Computed values

compound	system	theory	remark	result
bare Ru(0001) slab	reaction Hf(NMe2)4 → Hf(NMe2)3* + NMe2* (Hf(NMe2)4 = tetrakis(dimethylamido)hafnium) at a full inhibitor layer of butylsilane (bound by SiH3(nBu) → SiC4H10* + H2; 6.3 per nm²), less one molecule per cell,, in-plane cell area 1.57 nm²	optB88-vdW//r2SCAN+rVV10	not checked against measurements; a surface atom is drawn up, over an unknown barrier; from a constrained structure, not a true saddle; the reference layer relaxed to a lower form	transition-state energy (relative to the separated reactants) 5.94 eV; activation barrier (from the adsorbed state) 6.78 eV; shift of the transition-state energy by the inhibitor (inhibited less uninhibited surface, each at its best site) 8.50 eV
bare a-HfO2	reaction Ru(tmm)(CO)3 → Ru(tmm)(CO)2* + CO (Ru(tmm)(CO)3 = tricarbonyl(trimethylenemethane)ruthenium), in-plane cell area 1.19 nm², pressure of the gas 10 Pa	transition-state theory on optB88-vdW//r2SCAN+rVV10	r2SCAN+rVV10 missed its lab check on sticking probabilities; one patch of a glass that a learned potential made; the adsorbed molecule has a nearly broken bond	Arrhenius activation energy of the reaction from the adsorbed state (250 °C) 1.26 eV; log10 of the rate constant of the reaction from the adsorbed state in s⁻¹ (250 °C) 1.5